{"formula": "splitting of the B(OH)2-OSi(OH)3 cluster (borosilicate glass model) at its B-O linkage by F⁻ in aqueous medium", "case": "6 additional explicit H₂O, etchant at 1 mol L⁻¹, associative reaction path", "xc": "LC-ωPBE-D3(BJ)/SMD//B3LYP-D4", "remark": "this method missed its lab check; the change with temperature is unreliable", "log10 of the Eyring rate per bond in s⁻¹ (80 °C, 1 mol/L of etchant)": 2.9}